Relaxed structures from a DFT study of the reaction Sn(NMe2)4 → Sn(NMe2)3* + NMe2* (dissociative adsorption) on bare monoclinic HfO2(-111)

They can include metastable forms and reference structures, such as a clean host or a free molecule. Learned potentials proposed many of the starting structures, and made any amorphous part.

A slab (C8H24Hf36N4O72Sn), relaxed in r2SCAN+rVV10 with the first 36 atoms held:
145
Lattice="11.8704 0 0 -4.9449 11.0328 0 0 0 27.5" pbc="T T F"
O 7.925 3.174 6
O 2.319 6.852 6
O -3.286 10.529 6
O 10.59 0.415 6.448
O 4.985 4.093 6.448
O -0.62 7.771 6.448
O 4.385 0.5 6.553
O -1.22 4.177 6.553
O 5.045 7.855 6.553
O 8.164 0.628 6.949
Hf 9.442 2.306 6.904
O 2.559 4.306 6.949
Hf 3.837 5.984 6.904
O -3.046 7.983 6.949
Hf -1.768 9.662 6.904
O 1.771 1.988 7.136
O 8.036 5.665 7.136
O 2.431 9.343 7.136
Hf 3.791 2.556 7.16
Hf -1.815 6.234 7.16
Hf 4.451 9.911 7.16
Hf 6.25 0.095 7.445
Hf 0.579 0.316 7.425
Hf 0.645 3.773 7.445
Hf 6.844 3.994 7.425
Hf 6.91 7.45 7.445
Hf 1.239 7.671 7.425
O 5.826 2.099 7.943
O 0.221 5.776 7.943
O 6.486 9.454 7.943
O -0.571 2.208 8.154
O 5.695 5.886 8.154
O 0.089 9.564 8.154
O 8.513 3.061 8.492
O 2.908 6.738 8.492
O -2.697 10.416 8.492
O 3.742 2.889 9.123
O -1.877 6.585 9.127
O 4.4 10.245 9.133
O 6.636 0.182 9.498
O 1.028 3.844 9.495
O 7.305 7.542 9.503
O 0.229 0.253 9.737
O 6.498 3.945 9.73
O 0.884 7.635 9.731
Hf 5.492 2.023 10.026
Hf -0.135 5.716 10.044
Hf 6.155 9.373 10.038
O 4.209 0.435 10.208
O -1.391 4.099 10.183
O 4.877 7.789 10.186
Hf -0.287 2.233 10.26
Hf 5.986 5.926 10.271
Hf 0.372 9.608 10.31
Hf 8.543 3.54 10.494
Hf 2.932 7.223 10.483
Hf -2.67 10.879 10.503
O 9.639 1.665 10.561
O 4.05 5.355 10.577
O -1.564 9.035 10.606
Hf 8.374 0.078 10.736
Hf 2.767 3.769 10.711
Hf -2.817 7.424 10.774
O 1.771 1.825 11.045
O 2.425 9.197 11.042
O 8.023 5.518 11.063
O 1.637 5.612 11.222
O 7.219 1.913 11.276
O -3.989 9.274 11.319
O 4.53 2.903 11.622
O -1.131 6.524 11.629
O 5.17 10.232 11.651
O -0.282 2.677 12.266
O 6.017 6.431 12.278
O 0.432 10.133 12.32
O 8.833 3.548 12.6
O 3.24 7.271 12.617
O -2.37 10.912 12.675
O 2.413 3.724 12.774
O 3.079 11.03 12.838
O -3.145 7.373 12.892
Hf 1.384 1.802 13.304
Hf 7.614 2 13.321
Hf 7.685 5.464 13.336
Hf 1.992 5.694 13.278
O 0.838 7.472 13.314
Hf 2.049 9.116 13.283
Hf -3.61 9.358 13.382
O 0.21 0.12 13.631
Hf 4.476 3.3 13.568
O 6.499 3.796 13.603
Hf 5.108 10.578 13.618
O 0.08 5.105 13.678
Hf -1.115 6.861 13.702
Hf -1.205 3.468 13.847
O 5.723 1.474 13.906
Hf 5.079 7.158 13.867
O 6.347 8.841 13.869
Hf -0.601 10.966 13.918
O 9.464 1.592 14.233
O 3.265 1.805 14.197
O 3.887 5.284 14.186
O -2.353 5.294 14.321
O 3.899 9.046 14.332
O -1.749 8.971 14.376
O 0.338 2.627 14.759
O 6.593 6.271 14.769
O 0.873 9.715 14.848
H 1.855 7.381 15.552
H 1.473 5.604 15.663
N -0.2 6.89 15.863
C 1.23 6.622 16.028
H -3.23 7.532 15.978
H -3.091 10.731 16.088
N 3.945 0.046 16.163
H 2.323 1.395 16.29
H -0.561 4.915 16.496
Sn -0.504 8.994 16.455
C 2.573 0.369 16.569
H 5.891 0.756 16.567
H 4.618 1.994 16.606
H -1.951 5.995 16.696
H 7.709 8.825 16.75
H 2.337 10.08 16.74
C -0.872 5.933 16.772
C 4.862 0.954 16.862
C -3.409 8.029 16.933
H 1.523 6.607 17.083
N -2.202 8.521 17.536
H 2.438 0.264 17.648
H 7.962 7.282 17.57
H 2.974 8.703 17.641
C 2.263 9.548 17.688
H -0.581 6.1 17.813
H 4.784 0.842 17.949
N 0.91 9.107 17.936
H 2.615 10.213 18.492
C -2.448 9.082 18.843
H -3.311 9.769 18.848
H 1.544 7.433 19.088
C 0.833 8.28 19.117
H -0.167 7.868 19.25
H -1.582 9.641 19.205
H -2.669 8.297 19.585
H 1.079 8.858 20.022

A slab (C8H24Hf36N4O72Sn), relaxed in r2SCAN+rVV10 with the first 36 atoms held:
145
Lattice="11.8704 0 0 -4.9449 11.0328 0 0 0 27.5" pbc="T T F"
O 7.925 3.174 6
O 2.319 6.852 6
O -3.286 10.529 6
O 10.59 0.415 6.448
O 4.985 4.093 6.448
O -0.62 7.771 6.448
O 4.385 0.5 6.553
O -1.22 4.177 6.553
O 5.045 7.855 6.553
O 8.164 0.628 6.949
Hf 9.442 2.306 6.904
O 2.559 4.306 6.949
Hf 3.837 5.984 6.904
O -3.046 7.983 6.949
Hf -1.768 9.662 6.904
O 1.771 1.988 7.136
O 8.036 5.665 7.136
O 2.431 9.343 7.136
Hf 3.791 2.556 7.16
Hf -1.815 6.234 7.16
Hf 4.451 9.911 7.16
Hf 6.25 0.095 7.445
Hf 0.579 0.316 7.425
Hf 0.645 3.773 7.445
Hf 6.844 3.994 7.425
Hf 6.91 7.45 7.445
Hf 1.239 7.671 7.425
O 5.826 2.099 7.943
O 0.221 5.776 7.943
O 6.486 9.454 7.943
O -0.571 2.208 8.154
O 5.695 5.886 8.154
O 0.089 9.564 8.154
O 8.513 3.061 8.492
O 2.908 6.738 8.492
O -2.697 10.416 8.492
O 3.728 2.907 9.127
O -1.865 6.568 9.133
O 4.402 10.244 9.123
O 6.633 0.166 9.494
O 1.04 3.865 9.503
O 7.296 7.537 9.498
O 0.232 0.267 9.73
O 6.488 3.957 9.731
O 0.89 7.609 9.736
Hf 5.47 2.038 10.044
Hf -0.111 5.696 10.038
Hf 6.152 9.378 10.026
O 4.214 0.421 10.183
O -1.388 4.111 10.187
O 4.869 7.79 10.208
Hf -0.28 2.248 10.27
Hf 5.978 5.931 10.309
Hf 0.374 9.588 10.26
Hf 8.536 3.545 10.484
Hf 2.935 7.202 10.503
Hf -2.667 10.895 10.494
O 9.655 1.678 10.576
O 4.041 5.358 10.607
O -1.571 9.02 10.561
Hf 8.372 0.091 10.711
Hf -2.836 7.434 10.736
Hf 2.788 3.746 10.773
O 8.03 5.52 11.04
O 2.431 9.18 11.047
O 1.758 1.84 11.062
O 7.242 1.933 11.223
O 1.616 5.598 11.318
O -3.991 9.269 11.276
O 4.473 2.845 11.629
O 5.191 10.259 11.622
O -1.095 6.557 11.651
O -0.248 2.75 12.278
O 6.037 6.459 12.318
O 0.38 10.033 12.267
O 8.846 3.592 12.617
O -2.378 10.904 12.6
O 3.235 7.231 12.677
O 8.018 0.047 12.774
O -3.186 7.353 12.838
O 2.46 3.696 12.889
Hf 1.421 1.787 13.339
Hf 7.596 2.016 13.278
O 6.442 3.797 13.296
Hf 7.651 5.44 13.282
Hf 2.043 9.158 13.309
Hf -3.596 9.356 13.321
Hf 1.994 5.677 13.381
O 0.235 0.118 13.608
Hf -1.158 6.899 13.619
O 0.872 7.473 13.641
Hf 5.135 10.656 13.567
O 5.685 1.432 13.683
Hf 4.491 3.19 13.7
Hf -0.546 10.825 13.845
Hf -1.187 3.479 13.864
O 0.078 5.161 13.86
Hf 5.006 7.29 13.917
O 6.382 8.828 13.9
O 9.492 1.606 14.186
O -1.745 8.949 14.231
O 3.924 9.162 14.197
O 3.254 1.619 14.32
O -2.368 5.366 14.335
O 3.857 5.285 14.38
O 0.328 2.595 14.771
O 6.477 6.034 14.846
O 0.996 9.986 14.761
H 7.506 3.575 15.472
H 7.024 1.841 15.719
N 5.439 3.24 15.854
C 6.849 2.892 16.02
H 2.491 7.404 15.961
H 1.973 5.426 16.057
N 4.608 7.417 16.16
H 4.927 1.289 16.463
Sn 5.088 5.326 16.463
H 3.172 8.922 16.513
H 5.482 9.305 16.506
C 3.27 7.838 16.593
H 6.607 7.933 16.613
H 3.64 2.486 16.706
H 1.754 3.793 16.689
H 8.148 5.278 16.668
C 4.713 2.325 16.759
C 5.595 8.265 16.841
C 2.054 4.819 16.963
H 7.16 2.952 17.068
N 3.367 4.915 17.55
H 3.067 7.521 17.621
H 1.288 5.207 17.654
C 7.899 5.574 17.686
H 5.048 2.446 17.794
H 8.238 6.619 17.8
H 5.451 8.251 17.925
N 6.488 5.429 17.966
H 8.505 4.968 18.378
H 2.955 3.211 18.756
C 3.384 4.226 18.822
H 4.397 4.125 19.21
C 6.154 6.027 19.242
H 5.077 6.16 19.355
H 6.624 7.016 19.364
H 2.789 4.771 19.572
H 6.503 5.405 20.082

A slab (C8H24Hf36N4O72Sn), relaxed in r2SCAN+rVV10 with the first 36 atoms held:
145
Lattice="11.8704 0 0 -4.9449 11.0328 0 0 0 27.5" pbc="T T F"
O 7.925 3.174 6
O 2.319 6.852 6
O -3.286 10.529 6
O 10.59 0.415 6.448
O 4.985 4.093 6.448
O -0.62 7.771 6.448
O 4.385 0.5 6.553
O -1.22 4.177 6.553
O 5.045 7.855 6.553
O 8.164 0.628 6.949
Hf 9.442 2.306 6.904
O 2.559 4.306 6.949
Hf 3.837 5.984 6.904
O -3.046 7.983 6.949
Hf -1.768 9.662 6.904
O 1.771 1.988 7.136
O 8.036 5.665 7.136
O 2.431 9.343 7.136
Hf 3.791 2.556 7.16
Hf -1.815 6.234 7.16
Hf 4.451 9.911 7.16
Hf 6.25 0.095 7.445
Hf 0.579 0.316 7.425
Hf 0.645 3.773 7.445
Hf 6.844 3.994 7.425
Hf 6.91 7.45 7.445
Hf 1.239 7.671 7.425
O 5.826 2.099 7.943
O 0.221 5.776 7.943
O 6.486 9.454 7.943
O -0.571 2.208 8.154
O 5.695 5.886 8.154
O 0.089 9.564 8.154
O 8.513 3.061 8.492
O 2.908 6.738 8.492
O -2.697 10.416 8.492
O 3.739 2.888 9.126
O -1.874 6.578 9.133
O 4.398 10.244 9.131
O 6.637 0.179 9.501
O 1.027 3.857 9.495
O 7.305 7.535 9.502
O 0.224 0.258 9.732
O 6.494 3.942 9.732
O 0.888 7.629 9.738
Hf 5.491 2.023 10.029
Hf 6.152 9.372 10.028
Hf -0.136 5.717 10.052
O 4.216 0.433 10.208
O -1.395 4.106 10.191
O 4.877 7.785 10.191
Hf -0.287 2.241 10.261
Hf 5.987 5.922 10.272
Hf 0.368 9.605 10.313
Hf 8.54 3.537 10.498
Hf 2.935 7.209 10.483
Hf -2.67 10.895 10.494
O 9.64 1.667 10.569
O 4.044 5.348 10.57
O -1.572 9.039 10.591
Hf 8.375 0.08 10.736
Hf 2.764 3.76 10.722
Hf -2.808 7.417 10.776
O 1.758 1.841 11.026
O 2.434 9.188 11.045
O 8.024 5.512 11.058
O 7.216 1.913 11.278
O 1.623 5.601 11.257
O -3.984 9.273 11.284
O 4.521 2.886 11.637
O 5.178 10.235 11.641
O -1.093 6.56 11.658
O -0.27 2.715 12.267
O 6.005 6.408 12.283
O 0.416 10.065 12.328
O 8.818 3.549 12.611
O 3.22 7.246 12.606
O -2.388 10.968 12.632
O 2.419 3.692 12.799
O 3.08 11.029 12.83
O -3.181 7.347 12.878
Hf 1.391 1.802 13.315
Hf 7.598 1.991 13.327
Hf 7.684 5.451 13.341
Hf 1.989 5.677 13.306
Hf 2.091 9.086 13.27
Hf -3.613 9.371 13.312
O 0.208 0.123 13.607
Hf 4.464 3.251 13.594
O 6.479 3.786 13.62
O 0.887 7.453 13.583
Hf 5.122 10.581 13.606
Hf -1.146 6.914 13.749
O 0.088 5.131 13.799
O 5.701 1.458 13.902
Hf -1.202 3.473 13.852
Hf 5.083 7.147 13.872
O 6.369 8.836 13.883
Hf -0.624 10.89 13.936
O 9.455 1.592 14.235
O 3.866 5.275 14.214
O -1.741 9.002 14.155
O 3.247 1.749 14.282
O -2.35 5.297 14.333
O 3.937 9.026 14.262
O 0.318 2.601 14.768
O 6.598 6.268 14.779
O 0.983 9.826 14.819
H -2.875 7.465 15.793
N -0.756 7.204 16.05
H -2.879 9.95 16.201
H 2.854 10.554 16.192
N -0.948 10.807 16.239
H 1.031 6.099 16.295
H -0.444 5.13 16.388
H 2.103 0.68 16.457
H 4.163 1.857 16.541
C -2.156 7.215 16.577
H 5.699 0.972 16.653
C 0.002 6.09 16.662
Sn 0.261 9.025 16.656
C -2.343 10.765 16.692
H 4.185 9.582 16.83
C 4.635 0.934 16.895
H -2.425 6.218 16.93
N 2.28 8.712 17.032
C 3.142 9.883 17.002
H -2.298 7.934 17.384
H 0.03 6.155 17.753
H -2.398 10.594 17.774
H 4.51 0.893 17.98
H 3.644 7.456 18.002
H 3.125 10.446 17.951
C 2.643 7.88 18.166
H 1.953 7.048 18.293
N -0.352 9.005 18.683
H 1.005 10.622 18.9
H -1.406 7.191 18.988
H 2.681 8.432 19.117
C -0.819 7.93 19.528
C 0.397 9.942 19.501
H 0.008 7.393 20.03
H -0.272 10.562 20.121
H 1.086 9.433 20.193
H -1.466 8.324 20.328

A slab (C8H24Hf36N4O72Sn), relaxed in r2SCAN+rVV10 with the first 36 atoms held:
145
Lattice="11.8704 0 0 -4.9449 11.0328 0 0 0 27.5" pbc="T T F"
O 7.924 3.174 6
O 2.319 6.852 6
O -3.286 10.529 6
O 10.59 0.416 6.448
O 4.985 4.093 6.448
O -0.62 7.771 6.448
O 4.385 0.5 6.553
O -1.22 4.177 6.553
O 5.045 7.855 6.553
O 8.164 0.628 6.949
Hf 9.442 2.306 6.904
O 2.559 4.306 6.949
Hf 3.837 5.984 6.904
O -3.046 7.983 6.949
Hf -1.768 9.662 6.904
O 1.771 1.988 7.136
O 8.036 5.665 7.136
O 2.431 9.343 7.136
Hf 3.79 2.556 7.16
Hf -1.815 6.234 7.16
Hf 4.451 9.911 7.16
Hf 6.25 0.095 7.445
Hf 0.579 0.316 7.425
Hf 0.645 3.773 7.445
Hf 6.844 3.994 7.425
Hf 6.91 7.45 7.445
Hf 1.239 7.671 7.425
O 5.826 2.098 7.943
O 0.221 5.776 7.943
O 6.486 9.454 7.943
O -0.571 2.208 8.154
O 5.695 5.886 8.154
O 0.09 9.564 8.154
O 8.513 3.06 8.492
O 2.908 6.738 8.492
O -2.697 10.416 8.492
O 3.742 2.888 9.123
O -1.878 6.584 9.128
O 4.4 10.244 9.133
O 6.635 0.181 9.498
O 1.028 3.844 9.494
O 7.306 7.542 9.503
O 0.23 0.252 9.737
O 6.499 3.946 9.73
O 0.884 7.634 9.731
Hf 5.492 2.023 10.026
Hf -0.136 5.715 10.044
Hf 6.156 9.373 10.039
O 4.21 0.434 10.211
O -1.391 4.098 10.184
O 4.878 7.789 10.189
Hf -0.287 2.233 10.259
Hf 5.986 5.926 10.271
Hf 0.373 9.608 10.309
Hf 8.544 3.54 10.494
Hf 2.932 7.222 10.483
Hf -2.671 10.878 10.504
O 9.638 1.665 10.56
O 4.049 5.355 10.574
O -1.564 9.035 10.605
Hf 8.375 0.078 10.735
Hf 2.767 3.768 10.711
Hf -2.817 7.424 10.776
O 1.77 1.825 11.046
O 2.425 9.196 11.042
O 8.024 5.519 11.065
O 1.637 5.612 11.223
O 7.219 1.913 11.275
O -3.989 9.274 11.32
O 4.53 2.904 11.622
O -1.131 6.524 11.629
O 5.171 10.235 11.65
O -0.285 2.671 12.268
O 6.015 6.425 12.278
O 0.431 10.13 12.321
O 8.831 3.546 12.599
O 3.24 7.27 12.617
O -2.373 10.912 12.674
O 2.412 3.721 12.774
O 3.079 11.029 12.838
O -3.141 7.375 12.897
Hf 1.382 1.8 13.305
Hf 7.613 1.999 13.32
Hf 7.684 5.462 13.336
Hf 1.992 5.692 13.278
O 0.838 7.47 13.317
Hf 2.048 9.114 13.284
Hf -3.611 9.358 13.388
O 0.211 0.116 13.644
Hf 4.475 3.298 13.568
O 6.499 3.794 13.609
Hf 5.107 10.575 13.618
O 0.078 5.103 13.677
Hf -1.115 6.857 13.702
Hf -1.207 3.464 13.848
O 5.722 1.473 13.9
Hf 5.077 7.157 13.866
O 6.342 8.837 13.856
Hf -0.601 10.965 13.917
O 9.463 1.593 14.232
O 3.264 1.803 14.196
O 3.885 5.282 14.187
O -2.355 5.291 14.322
O 3.897 9.045 14.334
O -1.745 8.982 14.379
O 0.34 2.631 14.76
O 6.592 6.272 14.769
O 0.874 9.712 14.849
H 1.845 7.382 15.559
H 1.465 5.606 15.669
N -0.21 6.89 15.865
H -3.218 7.473 15.939
C 1.219 6.624 16.033
H -3.071 10.792 16.145
N 3.973 0.06 16.169
H 2.384 1.447 16.314
Sn -0.517 8.997 16.449
H 5.943 0.723 16.532
H -0.573 4.917 16.504
H 7.741 8.872 16.533
C 2.618 0.42 16.601
H 4.704 1.993 16.593
H -1.961 6 16.702
C 4.926 0.947 16.847
C -0.883 5.936 16.777
C -3.433 8.058 16.835
H 2.345 10.018 16.77
H 1.508 6.61 17.089
H 7.853 7.394 17.49
N -2.244 8.525 17.49
H 2.509 0.333 17.684
H 2.934 8.633 17.693
C 2.242 9.496 17.721
H -0.589 6.106 17.816
H 4.866 0.84 17.936
N 0.876 9.091 17.952
H 2.599 10.159 18.525
C -2.537 9.096 18.784
H -3.382 9.804 18.754
H 1.442 7.398 19.114
C 0.762 8.27 19.135
H -1.674 9.633 19.185
H -0.254 7.895 19.262
H -2.809 8.314 19.512
H 1.023 8.842 20.038

A slab (C8H24Hf36N4O72Sn), relaxed in r2SCAN+rVV10 with the first 36 atoms held:
145
Lattice="11.8704 0 0 -4.9449 11.0328 0 0 0 27.5" pbc="T T F"
O 7.925 3.174 6
O 2.319 6.852 6
O -3.286 10.529 6
O 10.59 0.415 6.448
O 4.985 4.093 6.448
O -0.62 7.771 6.448
O 4.385 0.5 6.553
O -1.22 4.177 6.553
O 5.045 7.855 6.553
O 8.164 0.628 6.949
Hf 9.442 2.306 6.904
O 2.559 4.306 6.949
Hf 3.837 5.984 6.904
O -3.046 7.983 6.949
Hf -1.768 9.662 6.904
O 1.771 1.988 7.136
O 8.036 5.665 7.136
O 2.431 9.343 7.136
Hf 3.791 2.556 7.16
Hf -1.815 6.234 7.16
Hf 4.451 9.911 7.16
Hf 6.25 0.095 7.445
Hf 0.579 0.316 7.425
Hf 0.645 3.773 7.445
Hf 6.844 3.994 7.425
Hf 6.91 7.45 7.445
Hf 1.239 7.671 7.425
O 5.826 2.099 7.943
O 0.221 5.776 7.943
O 6.486 9.454 7.943
O -0.571 2.208 8.154
O 5.695 5.886 8.154
O 0.089 9.564 8.154
O 8.513 3.061 8.492
O 2.908 6.738 8.492
O -2.697 10.416 8.492
O 3.741 2.879 9.128
O -1.871 6.585 9.132
O 4.387 10.25 9.137
O 6.641 0.172 9.507
O 1.03 3.854 9.494
O 7.303 7.536 9.509
O 0.231 0.259 9.733
O 6.495 3.937 9.74
O 0.893 7.636 9.732
Hf 5.506 2.01 10.028
Hf -0.132 5.713 10.04
Hf 6.116 9.395 10.078
O 4.214 0.436 10.223
O -1.395 4.114 10.184
O 4.869 7.772 10.183
Hf -0.287 2.234 10.257
Hf 5.987 5.926 10.261
Hf 0.377 9.615 10.3
Hf 8.54 3.535 10.489
Hf 2.934 7.204 10.47
Hf -2.673 10.884 10.487
O 9.645 1.681 10.57
O 4.036 5.346 10.567
O -1.569 9.039 10.577
Hf 2.766 3.757 10.717
Hf 8.439 0.055 10.807
Hf -2.817 7.43 10.762
O 1.764 1.831 11.042
O 8.026 5.525 11.052
O 2.426 9.187 11.072
O 7.223 1.891 11.294
O 1.609 5.606 11.259
O -3.977 9.275 11.304
O 4.523 2.886 11.636
O -1.078 6.572 11.651
O 5.155 10.209 11.666
O -0.27 2.724 12.253
O 5.993 6.395 12.274
O 0.406 10.053 12.329
O 8.795 3.57 12.582
O 3.172 7.239 12.587
O -2.353 10.936 12.65
O 2.42 3.712 12.794
O -3.155 7.358 12.886
O 3.078 11.021 12.942
Hf 2.136 9.08 13.242
Hf 1.368 1.803 13.303
Hf 7.597 2.007 13.327
Hf 7.663 5.449 13.315
Hf 1.982 5.684 13.31
Hf -3.63 9.368 13.33
O 0.23 0.118 13.564
Hf 4.45 3.288 13.582
O 6.47 3.795 13.625
Hf -1.161 6.84 13.707
Hf -1.231 3.461 13.827
O 0.073 5.132 13.763
O 0.901 7.471 13.808
O 5.682 1.487 13.896
Hf 5.085 7.15 13.869
O 6.383 8.811 13.87
Hf -0.619 10.983 13.858
Hf 5.123 10.6 13.974
O 9.44 1.712 14.24
O 3.85 5.291 14.221
O 3.238 1.785 14.266
O 9.497 5.273 14.309
O 3.89 8.909 14.305
O -1.659 8.96 14.267
O 0.312 2.619 14.751
O 6.597 6.263 14.773
O 1.017 9.91 14.825
H -3.135 10.138 16.025
N 5.379 10.61 16.04
N -0.977 7.01 16.089
Sn -0.124 8.932 16.113
H -2.973 7.735 16.219
N -1.13 10.805 16.185
H 2 0.843 16.319
H 0.875 6.021 16.348
H 5.182 8.528 16.341
H 10.368 1.649 16.372
H -0.559 4.993 16.497
H 9.091 6.027 16.57
C -2.543 10.886 16.56
H 5.635 0.705 16.703
C -0.146 5.98 16.727
C -2.321 7.008 16.708
H 4.198 1.745 16.8
H 6.746 9.177 16.843
C 5.666 9.403 16.783
H 2.767 9.692 16.756
C 10.571 0.72 16.896
C 4.583 0.737 16.987
H -0.254 0.764 17.243
H -2.695 10.708 17.632
N 1.127 8.762 17.702
H 9.937 0.676 17.798
H -0.111 6.094 17.815
H -2.28 7.234 17.781
C 2.371 9.503 17.755
H 5.304 9.48 17.818
H 4.498 0.531 18.061
H 3.12 8.915 18.302
H 2.273 10.469 18.276
H -0.391 8.006 18.954
C 0.58 8.504 19.016
H 1.248 7.849 19.594
H 0.441 9.425 19.606

A slab (C8H24Hf36N4O72Sn), relaxed in r2SCAN+rVV10 with the first 36 atoms held:
145
Lattice="11.8704 0 0 -4.9449 11.0328 0 0 0 27.5" pbc="T T F"
O 7.925 3.174 6
O 2.319 6.852 6
O -3.286 10.529 6
O 10.59 0.415 6.448
O 4.985 4.093 6.448
O -0.62 7.771 6.448
O 4.385 0.5 6.553
O -1.22 4.177 6.553
O 5.045 7.855 6.553
O 8.164 0.628 6.949
Hf 9.442 2.306 6.904
O 2.559 4.306 6.949
Hf 3.837 5.984 6.904
O -3.046 7.983 6.949
Hf -1.768 9.662 6.904
O 1.771 1.988 7.136
O 8.036 5.665 7.136
O 2.431 9.343 7.136
Hf 3.791 2.556 7.16
Hf -1.815 6.234 7.16
Hf 4.451 9.911 7.16
Hf 6.25 0.095 7.445
Hf 0.579 0.316 7.425
Hf 0.645 3.773 7.445
Hf 6.844 3.994 7.425
Hf 6.91 7.45 7.445
Hf 1.239 7.671 7.425
O 5.826 2.099 7.943
O 0.221 5.776 7.943
O 6.486 9.454 7.943
O -0.571 2.208 8.154
O 5.695 5.886 8.154
O 0.089 9.564 8.154
O 8.513 3.061 8.492
O 2.908 6.738 8.492
O -2.697 10.416 8.492
O 3.741 2.879 9.128
O -1.871 6.585 9.132
O 4.387 10.25 9.136
O 6.641 0.172 9.507
O 1.031 3.854 9.494
O 7.303 7.536 9.509
O 0.231 0.259 9.733
O 6.495 3.937 9.74
O 0.894 7.636 9.732
Hf 5.506 2.01 10.028
Hf -0.133 5.713 10.041
Hf 6.116 9.395 10.078
O 4.214 0.435 10.223
O -1.396 4.114 10.183
O 4.869 7.772 10.182
Hf -0.287 2.234 10.257
Hf 5.987 5.926 10.261
Hf 0.378 9.615 10.301
Hf 8.54 3.536 10.489
Hf 2.934 7.204 10.47
Hf -2.673 10.885 10.487
O 9.645 1.682 10.57
O 4.036 5.346 10.566
O -1.569 9.039 10.576
Hf 2.766 3.757 10.718
Hf 8.44 0.055 10.808
Hf -2.817 7.43 10.762
O 1.764 1.832 11.04
O 8.026 5.525 11.051
O 2.426 9.187 11.072
O 7.223 1.891 11.294
O 1.608 5.606 11.26
O -3.976 9.274 11.302
O 4.522 2.886 11.636
O -1.078 6.573 11.651
O 5.155 10.209 11.666
O -0.268 2.728 12.252
O 5.993 6.396 12.273
O 0.406 10.051 12.331
O 8.793 3.571 12.581
O 3.17 7.24 12.587
O -2.353 10.938 12.648
O 2.421 3.711 12.796
O -3.158 7.357 12.885
O 3.08 11.02 12.943
Hf 2.139 9.08 13.243
Hf 1.369 1.803 13.303
Hf 7.596 2.007 13.326
Hf 7.662 5.449 13.314
Hf 1.981 5.684 13.312
Hf -3.629 9.37 13.328
O 0.23 0.12 13.557
Hf 4.45 3.285 13.583
O 6.469 3.794 13.627
Hf -1.163 6.842 13.708
Hf -1.231 3.461 13.826
O 0.073 5.134 13.768
O 0.903 7.472 13.819
O 5.681 1.485 13.893
Hf 5.084 7.15 13.868
O 6.385 8.812 13.875
Hf -0.62 10.979 13.86
Hf 5.126 10.601 13.977
O 9.439 1.713 14.236
O 3.849 5.292 14.222
O 3.237 1.781 14.269
O 9.496 5.273 14.308
O 3.893 8.908 14.308
O -1.659 8.963 14.255
O 0.31 2.617 14.751
O 6.595 6.262 14.773
O 1.023 9.914 14.827
H -3.124 10.111 16.029
N 5.387 10.632 16.042
N -1.001 7.018 16.086
Sn -0.109 8.928 16.117
H -2.996 7.743 16.202
N -1.123 10.789 16.192
H 2.002 0.818 16.323
H 5.317 8.536 16.313
H 10.315 1.671 16.377
H 0.857 6.047 16.384
H -0.563 5 16.484
H 9.068 6.041 16.576
C -2.538 10.863 16.565
H 5.636 0.7 16.718
C -0.175 5.991 16.736
C -2.346 7.024 16.701
H 2.796 9.543 16.681
H 4.192 1.737 16.78
C 5.69 9.439 16.8
C 10.545 0.748 16.899
C 4.581 0.735 16.988
H 6.775 9.293 16.955
H -0.282 0.821 17.248
H -2.689 10.686 17.637
N 1.1 8.861 17.73
C 2.517 9.139 17.655
H 9.911 0.684 17.799
H -0.175 6.093 17.825
H -2.306 7.263 17.771
H 3.117 8.231 17.825
H 5.238 9.479 17.802
H 4.487 0.541 18.063
H 2.814 9.873 18.42
H -0.4 8.16 19.027
C 0.679 8.34 19.006
H 1.181 7.394 19.266
H 0.902 9.055 19.813
